DFT results

## a-Ga2O3:O_i, peroxo species when q = 0, r(O–Ga) = 1.95, 2.10 Å and, for the partner atom, r(O′–Ga) = 1.93, 2.01 Å
HISS results
remark: a learned potential made the glass; not checked against measurements, and a related check on crystals missed; a single hole may be bound too weakly; one site in one model
effective two-electron correlation energy (U_eff): -0.15 eV

## HCl(ads) → Cl(ads) + H(ads) on Mo(321) with 9.0 Cl atoms per nm² preadsorbed, 1.11 nm² of surface per periodic cell
optB88-vdW//rev-vdW-DF2 results
remark: the same calculation in rev-vdW-DF2 missed its lab check on clean surfaces' barriers; the layer rearranges into a higher form than its reference, and a lower one may exist; the saddle is mainly another motion than the bond's breaking
activation energy from the adsorbed reactant: 0.64 eV
reverse barrier referenced to the products adsorbed separately: 1.81 eV
transition-state energy referenced to the vapour-phase reactant: 0.38 eV

## cubic yttrium(III) oxide [Ia-3], interstitial Pd (Pd_i)
DFT-HSE06 results
remark: a further charge may be stable; a lower state may be missing; a charge may not be stable; the carriers may be the host's own; this method missed its lab check
minimum stable charge state: -3 e

## free-standing (001) slab of tetragonal (P42/nmc) HfO2 with 4 cation layers, reference cell for hkl: 3.6 × 3.6 × 5.2 Å, adsorbate loading per face: 2 H2O per 25 Å²
PBEsol on r2SCAN+rVV10 geometries results
remark: not checked against measurements
E(parent bulk) − E(monoclinic P21/c bulk): 134.8 meV per cation

## zinc-blende GaAs [F-43m], O on As's site, charge 0, spin 1/2, about C3v symmetry, nucleus: Ga with 3 As at 2.46 Å, with the most spin
r2SCAN on HSE06 geometries results
remark: this charge is never the stable one; the isotropic part lacks core polarization; in a test radical the isotropic part was over 25% off the all-electron value
⁶⁹Ga isotropic hyperfine coupling: 1667 MHz
anisotropic part (A∥ − a_iso)/2 of the ⁶⁹Ga hyperfine interaction: 75.8 MHz

## gaseous Rh(EtCp), name: (ethylcyclopentadienyl)rhodium
ωB97M-V without VV10//ωB97X-D3(BJ) results
electric dipole moment: 1.47 D

## second transition state in the aqueous cleavage of the Si-O bond of Si(OSi(OH)3)2F-OSi(OH)3 (a cluster model of SiO2) by HF with H3O⁺, 3 further explicit waters, etchant at 1 mol/L, its parts already together, associative path; at this point: Si-O breaks and H transfer
ωB97M-V/SMD//B3LYP-D4 results
Si–O(leaving group) Wiberg bond index: 0.44
IAO charge on the central Si atom: 1.99 e
q_IAO(leaving O): -0.94 e

## aqueous cleavage of the Ge-S bond of Ge(OH)3-SGeH3 (a cluster model of sulfur-passivated germanium) by acid hydrolysis with H3O⁺, 3 additional explicit water molecules, 1 M etchant, associative mechanism
PBE0-D3(BJ)/SMD//B3LYP-D4 results
remark: this method missed its lab check; the change with temperature is unreliable; probably too high, as the hydronium must stay beside the bond
per-bond log10 TST rate (rate in s⁻¹) for 1 M etchant at T = 80 °C: -3.7
per-bond log10 TST rate (rate in s⁻¹) for 1 M etchant at T = 160 °C: -2.7

## 4H-SiC [P63mc], Hg on Si's site, in its lowest form at each charge
DFT-HSE06 results
remark: not checked against measurements
relaxation volume of the defect with charge -1, electron chemical potential at the VBM: 11.4 Å^3
relaxation volume in charge state -1 with the Fermi level at the conduction band minimum: 11.0 Å^3
sensitivity of the defect formation energy to biaxial tensile strain in the (001) plane, charge state -1, electron chemical potential at the VBM: -232 meV/%
dE_f/dε for uniaxial stress ∥ [100] (ε > 0 in tension, q = -1, EF = E_VBM, min. over orientations): -133 meV/%
max. dE_f/dε over orientations (uniaxial stress ∥ [100], tensile ε > 0, q = -1, EF = E_VBM): -71 meV/%

## α-bismuth(III) telluride, interstitial Cr (Cr_i)
DFT-HSE06 results
remark: a lower state may be missing; spin-orbit coupling matters here, and is left out; less sure for a partly filled d or f shell; this method missed its lab check
trap level Et − Ev (+1/+2): 0.46 eV
trap depth Ec − Et (+1/+2): 0.37 eV

## beryllium- and hafnium-codoped wurtzite AlN, with 12.5% and 12.5% of cation sites occupied, respectively, fully relaxed, single Al36Be6Hf6N48 SQS, single domain
DFT-r2SCAN results
remark: not checked against measurements
elastic constant C11: 346 GPa
elastic constant C12: 142 GPa
elastic constant C13: 126 GPa
elastic constant C33: 283 GPa
elastic constant C44: 112 GPa

## amorphous Si3N4 with 4.3×10¹⁴ cm⁻² NH2 and 4.3×10¹⁴ cm⁻² NH, tricarbonyl(1,3-cyclohexadiene)ruthenium adsorbed on a full inhibitor layer of acetylacetone (enol) (bound by Hacac + NH2* → C5H7O2* + NH3; 3.4 per nm²), less one molecule per cell,, cell footprint 1.16 nm²
r2SCAN+rVV10 results
remark: not checked against measurements; one patch of a glass that a learned potential made; the slab has a lower form
energy change on adsorption of the intact molecule (negative if bound): -0.79 eV